First-principles data

At the ωB97M-V//r2SCAN+rVV10 level, the reaction [C6H6N]* + MoO2Cl2 → Cl* + [C6H6N]MoO2Cl at a full inhibitor layer of aniline (bound by aniline + NH2* → C6H6N* + NH3; 3.8 per nm²), less one molecule per cell, on aminated m-HfO$_2$(001) with 3.8 bridging NH$_2$/nm² and 3.8 bridging OH/nm² (1.06 nm² cell) (remark: not checked against measurements; in the adsorbed product the ligand only bridges to the surface; the slab has a lower form) shows a final-state energy with products adsorbed, relative to reactants at infinite separation of -1.50 eV.

According to transition-state theory on HSE06-D3(BJ)//r2SCAN+rVV10, H2 adsorbed on amorphous MoO3 with 4.1 OH per nm² (a model of molybdenum's native oxide), carrying the product of O-H* + Ru(EtCp)(NC4H4) → O-Ru(EtCp)* + pyrrole (1.46 nm² cell) (remark: not checked against measurements; one patch of a glass that a learned potential made; the precursor's own reaction is doubtful) has an E$_a$(molecular desorption, 250 °C) in the Arrhenius rate law of 0.04 eV, a decadic logarithm of the molecular desorption rate constant in s⁻¹ at 150 °C of 12.1, a decadic logarithm of the molecular desorption rate constant in s⁻¹ at 250 °C of 12.2, a decadic logarithm of the molecular desorption rate constant in s⁻¹ at 350 °C of 12.2 and a decadic logarithm of the molecular desorption rate constant in s⁻¹ at 450 °C of 12.3.

At the r2SCAN+rVV10 level, the reaction MoOCl4 → MoOCl3* + Cl* at a full inhibitor layer of butanethiol (bound by BuSH → C4H9S* + ½ H2; 6.1 per nm²) on bare (110) face of tungsten (1.48 nm² cell) (remark: the inhibitors move aside, over an unknown barrier) shows a Mo–Cl distance between the reacting atoms in the transition state of 3.02 Å, a Mo–W distance between the reacting atoms in the transition state of 2.90 Å and a Cl–W distance between the reacting atoms in the transition state of 2.55 Å.

At the optB88-vdW//r2SCAN+rVV10 level, Mo(CO)6 adsorbed on a full inhibitor layer of butanal (bound by butanal → C4H7O* + ½ H2; 5.6 per nm²) on bare TiN(100) (1.78 nm² cell) (remark: not checked against measurements) shows a molecular adsorption energy, E(surface + molecule) − E(surface) − E(molecule) of -0.74 eV.

At the rev-vdW-DF2//r2SCAN+rVV10 level, the reaction C4H11O2Si* + H2 → C4H12O2Si + H* at a full inhibitor layer of butyltrihydroxysilane (bound by Si(nBu)(OH)3 + H* → SiC4H11O2* + H2O; 2.8 per nm²) on non-crystalline SiO$_2$ with 4.1 surface OH groups per square nanometer (1.45 nm² cell) (remark: r2SCAN+rVV10 missed its lab check on layers' densities and losses; one patch of a glass that a learned potential made; the slab has a lower form) shows an energy barrier with respect to the adsorbed state of 2.57 eV, a ΔE‡ relative to the separated reactants of 2.48 eV, a final-state energy with products adsorbed, relative to reactants at infinite separation of 0.80 eV, a reaction energy from the separated reactants to the separated products of 2.11 eV and a desorption energy of the gaseous by-product of 1.32 eV.

According to transition-state theory on optB88-vdW//r2SCAN+rVV10, the reaction [C6H15O3Si]* + HfCp2Me2 → Me* + [C6H15O3Si]Hf(C5H5)2Me* (HfCp2Me2 = bis(cyclopentadienyl)dimethylhafnium) at a full inhibitor layer of trimethoxy(propyl)silane (bound by Si(nPr)(OMe)3 → SiC6H15O3* + ½ H2; 1.9 per nm²) on bare (0001) face of ruthenium (1.57 nm² cell, gas at 10 Pa) (remark: not checked against measurements; an unconfirmed saddle; the product can fall back, so it assumes a further step that takes 1 s; with estimated vibrations) has a log10 of the net rate per site in s⁻¹ at 150 °C, ignoring competing reactions of -9.7, a log10 of the net rate per site in s⁻¹ at 250 °C, ignoring competing reactions of -10.6 and a log10 of the net rate per site in s⁻¹ at 350 °C, ignoring competing reactions of -11.2.

At the HSE06-D3(BJ)//r2SCAN+rVV10 level, the reaction Ru(tmm)(CO)3 → Ru(tmm)(CO)2* + CO (Ru(tmm)(CO)3 = tricarbonyl(trimethylenemethane)ruthenium) at a full inhibitor layer of (dimethylamino)trimethylsilane (bound by SiMe3(NMe2) + H* → SiC3H9* + C2H7N; 3.3 per nm²) on Si0.5Ge0.5(100), with OH on each dimer's Si and H on its Ge, on alternate sides of the row (1.22 nm² cell) (remark: not checked against measurements; from a constrained structure, not a true saddle; one random arrangement of the alloy) shows a ΔE‡ relative to the separated reactants of 5.89 eV, an energy barrier with respect to the adsorbed state of 6.37 eV and an E$_{TS}$(inhibited) − E$_{TS}$(uninhibited), each at its best site of 4.85 eV.

At the transition-state theory on HSE06-D3(BJ)//r2SCAN+rVV10 level, the reaction [C8H11O2Si]* + Mo(CO)6 → [C8H11O2Si]Mo(CO)5* + CO at a full inhibitor layer of trimethoxy(phenyl)silane (bound by SiPh(OMe)3 + H* → SiC8H11O2* + CH4O; 1.8 per nm²) on non-crystalline Al$_2$O$_3$ with 7.2 surface OH groups per square nanometer (1.11 nm² cell, gas at 10 Pa) (remark: not checked against measurements; one patch of a glass that a learned potential made; the slab has a lower form; with estimated vibrations) shows an Arrhenius activation energy of the reaction from the adsorbed state at 250 °C of 1.38 eV, a log k (base 10, k in s⁻¹) for the surface reaction from the adsorbed state at 250 °C of -0.4, a log10 of the reverse rate constant in s⁻¹ at 250 °C of 7.5 and a log10 of the reactive uptake coefficient at 250 °C of -12.0.

According to transition-state theory on HSE06-D3(BJ)//r2SCAN+rVV10, H2 adsorbed on hydroxylated monoclinic ZrO2(-111), with 4.5 bridging OH per nm², carrying the product of Ru(dmbd)(CO)3 → Ru(dmbd)(CO)2* + CO (1.33 nm² cell) (remark: not checked against measurements) has an E$_a$(molecular desorption, 250 °C) in the Arrhenius rate law of 0.11 eV, a decadic logarithm of the molecular desorption rate constant in s⁻¹ at 150 °C of 12.6, a decadic logarithm of the molecular desorption rate constant in s⁻¹ at 250 °C of 12.9, a decadic logarithm of the molecular desorption rate constant in s⁻¹ at 350 °C of 13.1 and a decadic logarithm of the molecular desorption rate constant in s⁻¹ at 450 °C of 13.2.

According to transition-state theory on rev-vdW-DF2//r2SCAN+rVV10, the reaction [C6H6N]* + Ru(tmm)(CO)3 → [C6H6N]Ru(tmm)(CO)2* + CO (Ru(tmm)(CO)3 = tricarbonyl(trimethylenemethane)ruthenium) at a full inhibitor layer of aniline (bound by aniline → C6H6N* + H*; 3.6 per nm²), less one molecule per cell, on bare CoSi$_2$(111) slab with a Si-Co-Si top trilayer (1.10 nm² cell, gas at 10 Pa) (remark: not checked against measurements; with estimated vibrations) has an Arrhenius-form activation energy for release of the gaseous product from the surface at 250 °C of 1.48 eV and a log10 of the first-order rate constant for desorption of the gaseous product in s⁻¹ at 250 °C of 2.2.

According to transition-state theory on rev-vdW-DF2//r2SCAN+rVV10, tetrakis(ethylmethylamido)hafnium adsorbed on bare (0001) face of cobalt (1.47 nm² cell) (remark: this method missed its lab check on desorption) has an E$_a$(molecular desorption, 250 °C) in the Arrhenius rate law of 2.00 eV, a decadic logarithm of the molecular desorption rate constant in s⁻¹ at 150 °C of -0.3, a decadic logarithm of the molecular desorption rate constant in s⁻¹ at 250 °C of 4.3, a decadic logarithm of the molecular desorption rate constant in s⁻¹ at 350 °C of 7.4 and a decadic logarithm of the molecular desorption rate constant in s⁻¹ at 450 °C of 9.6.

At the transition-state theory on rev-vdW-DF2//r2SCAN+rVV10 level, the reaction Ge-H* + MoCl5 → Ge-Cl* + MoHCl4 on Ge(100)-(2×1):H with one H per dimer atom (1.28 nm² cell, gas at 10 Pa) (remark: this method missed its lab check on sticking probabilities; a lower path may exist; an electron probably moves on adsorption; with estimated vibrations) shows a log10 of the net rate per site in s⁻¹ at 150 °C, ignoring competing reactions of 1.3, a log10 of the net rate per site in s⁻¹ at 250 °C, ignoring competing reactions of 0.8, a log10 of the net rate per site in s⁻¹ at 350 °C, ignoring competing reactions of 0.6 and a log10 of the net rate per site in s⁻¹ at 450 °C, ignoring competing reactions of 0.4.

At the transition-state theory on rev-vdW-DF2//r2SCAN+rVV10 level, (1-ethyl-1,4-cyclohexadiene)(ethylbenzene)ruthenium adsorbed on a full inhibitor layer of pyridine (bound by pyridine → C5H4N* + ½ H2; 4.7 per nm²), less one molecule per cell, on bare (111) face of copper (1.48 nm² cell, gas at 10 Pa) (remark: not checked against measurements; with estimated vibrations) shows a common logarithm of the fraction of sites occupied by the intact molecule at equilibrium at 250 °C, disregarding reactions of -8.3.

According to transition-state theory on HSE06-D3(BJ)//r2SCAN+rVV10, bis(ethylbenzene)molybdenum adsorbed on non-crystalline InGaZnO$_4$ with 6.9 surface OH groups per square nanometer (1.16 nm² cell, gas at 10 Pa) (remark: not checked against measurements; an electron probably moves on adsorption; one patch of a glass that a learned potential made; the slab has a lower form) has a common logarithm of the fraction of sites occupied by the intact molecule at equilibrium at 250 °C, disregarding reactions of -1.8.

At the optB88-vdW//r2SCAN+rVV10 level, MoCl5 adsorbed on a full inhibitor layer of FC6H4NH2 (bound by FC6H4NH2 → C6H5NF* + ½ H2; 2.6 per nm²), less one molecule per cell, on bare (110) face of molybdenum (1.54 nm² cell) (remark: not checked against measurements; its electronic state is in doubt) shows a molecular adsorption energy, E(surface + molecule) − E(surface) − E(molecule) of -4.62 eV.

At the optB88-vdW//r2SCAN+rVV10 level, the reaction MoO2Cl2 → MoO2Cl* + Cl* at a full inhibitor layer of aniline (bound by aniline → C6H6N* + ½ H2; 3.9 per nm²), less one molecule per cell, on bare cubic-phase TaN(100) with a distortion (1.54 nm² cell) (remark: not checked against measurements; from a constrained structure, not a true saddle; its electronic state is in doubt; the ideal slab's distortion is peculiar to this cell) shows a ΔE‡ relative to the separated reactants of -4.76 eV, an energy barrier with respect to the adsorbed state of 0.66 eV and an E$_{TS}$(inhibited) − E$_{TS}$(uninhibited), each at its best site of 0.31 eV.

At the HSE06-D3(BJ)//r2SCAN+rVV10 level, bis(ethylcyclopentadienyl)ruthenium adsorbed on a full inhibitor layer of (dimethylamino)trimethylsilane (bound by SiMe3(NMe2) + H* → SiC3H9* + C2H7N; 2.8 per nm²) on wurtzite-type CoO(0001) surface with a bridging OH coverage of 5.7 nm⁻² (model of the native oxide of Co) (1.40 nm² cell) (remark: not checked against measurements) shows a molecular adsorption energy, E(surface + molecule) − E(surface) − E(molecule) of -0.65 eV.

At the r2SCAN+rVV10 level, the reaction Hf(OiPr)4 → HfC12H28O4(H)* (in which the surface's Si-H bond parts, with what it took from the surface in brackets; Hf(OiPr)4 = tetraisopropoxohafnium) on Si(100)-(2×1):H with one H per dimer atom (2.36 nm² cell) (remark: this method missed its lab check on barriers) shows an energy barrier with respect to the adsorbed state of 0.90 eV and a ΔE‡ relative to the separated reactants of 0.15 eV.

At the transition-state theory on optB88-vdW//r2SCAN+rVV10 level, the reaction O-H* + Hf(NMe2)4 → O-Hf(NMe2)3* + HNMe2 (with further changes of bonds; Hf(NMe2)4 = tetrakis(dimethylamido)hafnium) on GaN(0001) with θ(OH) = 0.75 and θ(H$_2$O) = 0.25 per top-layer Ga atom (1.05 nm² cell, gas at 10 Pa) (remark: r2SCAN+rVV10 missed its lab check on sticking probabilities; a lower path may exist; a lower, reacted state exists; the polar slab has an unscreened field; the slab has a lower form) shows an Arrhenius activation energy of the reaction from the adsorbed state at 250 °C of 0.26 eV, a log k (base 10, k in s⁻¹) for the surface reaction from the adsorbed state at 250 °C of 10.2 and a log10 of the reactive uptake coefficient at 250 °C of -2.2.

At the optB88-vdW//r2SCAN+rVV10 level, the reaction Ru(acac)2(CO)2 → Ru(acac)2(CO)* + CO* (Ru(acac)2(CO)2 = bis(acetylacetonato)dicarbonylruthenium) on bare (111) face of platinum (1.67 nm² cell) (remark: r2SCAN+rVV10 missed its lab check on barriers; its electronic state is in doubt) shows a ΔE‡ relative to the separated reactants of -1.46 eV.

According to transition-state theory on optB88-vdW//r2SCAN+rVV10, the reaction Ru(C5H5)(CO)2* + H2 → RuH(CO)2* + CpH on amorphous WO3 with 4.1 OH per nm² (a model of tungsten's native oxide), carrying the product of O-H* + RuCpEt(CO)2 → O-Ru(C5H5)(CO)2* + C2H6 (1.46 nm² cell, gas at 10 Pa) (remark: not checked against measurements; a lower path may exist; one patch of a glass that a learned potential made; the precursor's own reaction is doubtful) has a log k (base 10, k in s⁻¹) for the surface reaction from the adsorbed state at 250 °C of -3.8.

According to transition-state theory on optB88-vdW//r2SCAN+rVV10 (no better than guessing on published processes), the initial uptake of dichlorobis(cyclopentadienyl)hafnium with no inhibitor on Ru(0001) capped with a disordered RuO$_2$ layer bearing 3.8 OH/nm² (ruthenium native-oxide model) vs. amorphous SiO$_2$ with 4.1 OH/nm² (precursor at 10 Pa) (remark: r2SCAN+rVV10 missed its lab check on sticking probabilities; first steps on ideal surfaces, not a film's selectivity; one patch of a glass that a learned potential made; the reference surface relaxed to a lower form; the slab has a lower form; this approach missed its lab check on selectivity; uptake on SiO2 may be too low) has a log10 of the uptake rate on oxidised Ru over that on SiO$_2$ at 250 °C of 2.2 and a log10 of the uptake rate on oxidised Ru over that on SiO$_2$ at 350 °C of 2.9.

According to transition-state theory on rev-vdW-DF2//r2SCAN+rVV10, the reaction [C4H9S]* + MoCl5 → Cl* + [C4H9S]MoCl4 at a full inhibitor layer of butanethiol (bound by BuSH + OH* → C4H9S* + H2O; 3.8 per nm²) on amorphous RuO$_2$ film on Ru(0001) bearing 3.8 OH/nm² (model of the native oxide on Ru) (1.57 nm² cell, gas at 10 Pa) (remark: not checked against measurements; an unconfirmed saddle; its electronic state is in doubt; one patch of a glass that a learned potential made; the adsorbed precursor is ionized, so this holds only at about one per cell; with estimated vibrations) has an Arrhenius activation energy of the reaction from the adsorbed state at 400 °C of 0.30 eV and a log k (base 10, k in s⁻¹) for the surface reaction from the adsorbed state at 400 °C of 8.8.